According to r2SCAN ΔSCF, an O atom (neighbours Zn at 2.04 Å (which has 3 O), Zn at 2.08 Å (4 O), In at 2.19 Å (6 O), In at 2.22 Å (6 O); 2.57 Å from the defect) at an O vacancy holding one H (charge -1; as H on metal; the missing O was bonded to 2 In and 2 Zn; nearest metals Zn at 1.8 Å, Zn at 1.9 Å, In at 2.1 Å, In at 2.5 Å and Zn at 3.6 Å) in amorphous oxide with a metal composition of In:Ga:Zn = 4:2:3 (remark: not checked against measurements; a learned potential made the glass; it may ionize in a larger cell; metals trap two of the electrons, and in HSE06 such forms are almost never as stable as charge +1; without the cell's charged background, about 0.2 eV higher per unit of positive charge) has an O 1s XPS binding energy shift vs. the mean over O atoms in the defect-free film of -0.51 eV.

At the r2SCAN meta-GGA level, an O atom (neighbours Ga at 1.84 Å (which has 3 O), Zn at 1.96 Å (4 O), In at 2.07 Å (6 O); 3.0 Å from the defect) at an O vacancy (charge 0; the missing O was bonded to 1 Ga and 2 Zn; nearest metals Zn at 1.5 Å, Ga at 1.6 Å, Zn at 1.8 Å, Zn at 3.4 Å and In at 3.6 Å) in amorphous oxide with a metal composition of In:Ga:Zn = 1:1:4 (remark: not checked against measurements; a learned potential made the glass; with the core hole its sign may differ) shows an O 1s XPS binding energy shift (initial-state approximation) referenced to the mean of all O sites in the defect-free film of -0.51 eV and an initial-state oxygen 1s core-electron binding energy minus that of the same atom without the defect of -0.14 eV.

At the RPBE level, a near-interface As dangling-bond trap with Al, Ga and In back bonds (one of each) for Al2O3 on As-terminated In0.5Ga0.5As(001) (1.1 Å into the In0.5Ga0.5As from interface 1, the upper As-terminated (001) face of In0.5Ga0.5As against Al2O3, total charge 0, reaction: As-H → bare As + H in a nearby bond) (remark: one path at one site in one model; the bonds that change differ from those named; not checked against measurements) shows a barrier for the forward reaction of 1.08 eV, an Ea,rev of 0.32 eV and a reaction energy, ΔE of 0.76 eV.

At the HSE06-D3(BJ) on r2SCAN+rVV10 geometries level, a 5-layer stack of BN in Ab Ca Bc Cb Bc stacking (sites lettered from the bottom, anions in capitals) (remark: not checked against measurements) shows an electrostatic potential difference (vacuum above minus vacuum below) of -232.1 mV and a perpendicular 2D polarization P⊥ (positive from bottom to top) of -2.055 pC/m.

At the harmonic transition-state theory on rev-vdW-DF2 level, the reaction CH3C(O)O* + O* → CH2C(O)O* + OH* on the Ru(0001) surface (remark: this method missed its lab check on barriers; the barrier may be too low, as DFT didn't follow the whole path) shows a log10 of the forward rate constant in s⁻¹ at 200 °C, per site at unit coverages of -7.0, a log10 of the forward rate constant in s⁻¹ at 300 °C, per site at unit coverages of -3.6, a log10 of the forward rate constant in s⁻¹ at 400 °C, per site at unit coverages of -1.1 and a lg(k_rev/s⁻¹) at 300 °C, site-normalised, unit coverages of 3.8.

At the r2SCAN+rVV10 level, Y-doped wurtzite AlN with Y on 16.7% of cation sites ((0001) thin film under -3% biaxial strain, one quasirandom Al40Y8N48 supercell) (remark: not checked against measurements) shows a longitudinal sound velocity v33^D of 9.73 km/s.

At the r2SCAN meta-GGA level, Li_Hf in monoclinic HfO2 (charge -1, atom: O with 1 O at 1.49 Å, 1 Li at 2.09 Å and 1 Hf at 2.15 Å, 2.1 Å from the defect) shows a ground-state Bader charge of O of -0.71 e and an O Bader charge variation ΔQ with respect to the perfect lattice of 0.58 e.

According to r2SCAN+rVV10 with PBEsol's Born charges and ε∞, a BaTiO3-based perovskite alloy with 1 Y on the Ti sublattice and 1 F on the O sublattice per 8 formula units (minimum-energy configuration among those sampled, fully optimized, P1 symmetry, a ≤ b ≤ c in pseudocubic notation, monodomain, clamped-cell response at 0 K) (remark: this method missed its lab check; the cell is polar, so this may be a frozen ferroelectric's response) has a smallest principal component of the static permittivity tensor of 27.1, an intermediate principal component of the diagonalized static dielectric tensor of 28.6 and a highest principal value of the static permittivity tensor of 36.1.